Crystal; System; Functional; Remark; Result
InSb (F-43m) with C on 3.12% of the Sb sites (4.5×10²⁰ cm⁻³); periodic array of neutral dopants, at the undoped r2SCAN+rVV10 lattice, no spin-orbit coupling; DFT-r2SCAN; not checked against measurements; "rigid-band EV − EF of the undoped host at the same hole density 0.200 eV; rigid-band DOS at EF of the host at the same p-type carrier concentration 3.6e+21 per eV per cm³"
F-43m AlSb with [C_Sb] = 1.1×10²¹ cm⁻³ (6.25% of Sb sites); periodically arranged neutral impurities, cell dimensions from r2SCAN+rVV10 for the undoped crystal, no spin-orbit interaction; HSE06 on r²SCAN geometries; not checked against measurements; "rigid-band EV − EF of the undoped host at the same hole density 0.277 eV; rigid-band DOS at EF of the host at the same p-type carrier concentration 6.1e+21 per eV per cm³"
2H-MoS2 (P63/mmc) substitutionally doped with phosphorus to 5.8×10²⁰ cm⁻³ (1.56% of the sulfur sites); bulk layered compound, periodic impurities in the neutral charge state, lattice vectors from r2SCAN+rVV10 before doping, SOC off; LAK on r²SCAN+rVV10 geometries; not checked against measurements; penetration of the Fermi level into the valence band of the impurity-free host with as many holes in a uniform negative background 0.323 eV
F-43m AlSb with [Si_Sb] = 1.1×10²¹ cm⁻³ (6.25% of Sb sites); periodically arranged neutral impurities, cell dimensions from r2SCAN+rVV10 for the undoped crystal, no spin-orbit interaction; LAK on r²SCAN geometries; not checked against measurements; "rigid-band EV − EF of the undoped host at the same hole density 0.281 eV; rigid-band DOS at EF of the host at the same p-type carrier concentration 6.1e+21 per eV per cm³"
Si3Ge (P-4m2) with B on 0.521% of the Si sites (1.9×10²⁰ cm⁻³); ordered alloy, periodic array of neutral dopants, site beside 4 Si, at the undoped r2SCAN lattice, site symmetry -42m, no spin-orbit coupling; TASK on r²SCAN geometries; "not checked against measurements; another form is close in energy, and other methods may prefer it"; "rigid-band EV − EF of the undoped host at the same hole density 0.138 eV; rigid-band DOS at EF of the host at the same p-type carrier concentration 2.3e+21 per eV per cm³"
BAs (F-43m) at a substitutional Zn doping level of 5.7×10²⁰ cm⁻³ (B-site dopant fraction x = 1.56%); periodic dopants in the neutral charge state, lattice vectors of the r2SCAN-relaxed undoped host, spin-orbit effects omitted; HSE06 on r²SCAN geometries; not checked against measurements; penetration of the Fermi level into the valence band of the impurity-free host with as many holes in a uniform negative background 0.253 eV
P-4m2 phase of GaAlAs2 with beryllium substituted for 6.25% of its aluminum atoms (6.8×10²⁰ dopants per cm³); ordered alloy supercell, periodic charge-neutral doping, pristine r2SCAN lattice constants, SOC not included; HSE06 on r²SCAN geometries; not checked against measurements; "energy difference between the valence band edge and the Fermi level (Ev − EF) 0.202 eV; height of the conduction-band minimum (CBM) above the Fermi energy 1.963 eV"
zinc-blende SiC (3C, F-43m) containing 7.6×10²⁰ B atoms/cm³ in place of 1.56% of the Si atoms; periodic dopants in the neutral charge state, lattice vectors of the r2SCAN-relaxed undoped host, spin-orbit effects omitted; LAK on r²SCAN geometries; not checked against measurements; "rigid-band EV − EF of the undoped host at the same hole density 0.099 eV; rigid-band DOS at EF of the host at the same p-type carrier concentration 1.1e+22 per eV per cm³"
GaAs (F-43m) with Ca on 6.25% of the Ga sites (1.4×10²¹ cm⁻³); periodic array of neutral dopants, at the undoped r2SCAN lattice, no spin-orbit coupling; HSE06 on r²SCAN geometries; not checked against measurements; penetration of the Fermi level into the valence band of the impurity-free host with as many holes in a uniform negative background 0.358 eV
CdTe (F-43m) at a substitutional P doping level of 4.5×10²⁰ cm⁻³ (Te-site dopant fraction x = 3.12%); periodically arranged neutral impurities, cell dimensions from r2SCAN+rVV10 for the undoped crystal, no spin-orbit interaction; DFT-r2SCAN; not checked against measurements; "energy difference between the valence band edge and the Fermi level (Ev − EF) 0.120 eV; height of the conduction-band minimum (CBM) above the Fermi energy 1.298 eV"